KLa2NbO6 (space group C2/m), +1.5% biaxial strain in the (010) plane | TASK | theoretical E_g 5.04 eV
cubic intermetallic MgZrNi2 (space group #225), shear strain of +1.5% between the [001] and [110] directions | HSE06 | theoretical E_g 0.00 eV
triclinic SiSe (space group #2) | HSEsol (remark: doubtful) | theoretical E_g 0.32 eV
trigonal Th2NAsO (space group #156) | HSE06 | theoretical E_g 1.52 eV